{"compound": "Ti2IrNiSi2", "space_group": "Pmn21", "system": "(100) surface, 3.7 Å film", "method": "LDA", "remark": "doubtful: it includes the strain energy of another functional's geometry", "surface energy γ [J/m²]": 2.6}
{"compound": "tetragonal LiFeAs", "space_group": "P4/nmm", "system": "(100) face, 5.6 Å thick layer", "method": "PBE", "remark": "doubtful", "surface energy γ [J/m²]": 1.4}
{"compound": "orthorhombic TiAl2", "space_group": "Cmmm", "system": "(010) face, 6.0 Å thick layer", "method": "RPBE", "remark": "doubtful: it includes the strain energy of another functional's geometry", "surface energy γ [J/m²]": 1.5}
{"compound": "monoclinic MgZn3O4", "space_group": "Cm", "system": "(010) face, 8.1 Å thick layer", "method": "PET-MAD-S 1.6 (machine-learned potential)", "surface energy γ [J/m²]": 1.3}
{"compound": "monoclinic InScO3", "space_group": "C2/m", "system": "(100) face, 11.5 Å thick layer", "method": "PET-OMat-S (machine-learned potential)", "surface energy γ [J/m²]": 0.8}
{"compound": "theta-Al2O3", "system": "(001) face, 21.7 Å thick layer", "method": "rigid-ion Morse (force field)", "surface energy γ [J/m²]": 2.5, "observed": "Al2O3 (phase not stated): mean surface energy = 0.9 J/m²"}
{"compound": "hexagonal Si2CGe", "space_group": "P63mc", "system": "(10-10) face, 5.9 Å thick layer", "method": "PBEsol", "surface energy γ [J/m²]": 0.9}
{"compound": "orthorhombic HfVO4", "space_group": "Cmmm", "system": "(010) face, 13.2 Å thick layer", "method": "PBEsol", "surface energy γ [J/m²]": 0.7}
{"compound": "B2 NiAl", "space_group": "Pm-3m", "system": "(110) surface, 12.3 Å film", "method": "PET-MAD-S 1.6 (machine-learned potential)", "surface energy γ [J/m²]": 1.6}
{"compound": "trigonal YCuTe2", "space_group": "P3m1", "system": "(11-20) face, 4.3 Å thick layer", "method": "PET-OMat-S (machine-learned potential)", "surface energy γ [J/m²]": 0.3}
{"compound": "rhombohedral Hf2Zr2CN3", "space_group": "R3m", "system": "(11-20) face, 8.1 Å thick layer", "method": "PBEsol", "surface energy γ [J/m²]": 3.1}
{"compound": "Ag", "system": "(111) face, 4.7 Å thick layer", "method": "PBE", "remark": "doubtful: it includes the strain energy of another functional's geometry", "surface energy γ [J/m²]": 0.7, "observed": "Ag (Fm-3m): mean surface energy = 1.1 J/m² (solid-vapour, at the melting point)"}
{"compound": "tetragonal Pb3Sn2SeTe4", "space_group": "I4mm", "system": "(100) face, 8.9 Å thick layer", "method": "r2SCAN", "remark": "doubtful: it includes the strain energy of another functional's geometry", "surface energy γ [J/m²]": 0.2}
{"compound": "Cd2SeTe", "space_group": "P3m1", "system": "(11-20) surface, 13.3 Å film", "method": "PBEsol", "surface energy γ [J/m²]": 0.2}
{"compound": "W3Re", "space_group": "Immm", "system": "(010) surface, 4.4 Å film", "method": "PBEsol", "surface energy γ [J/m²]": 3.2}
{"compound": "rhombohedral Al2PSb", "space_group": "R3m", "system": "(11-20) face, 12.4 Å thick layer", "method": "r2SCAN", "surface energy γ [J/m²]": 0.6}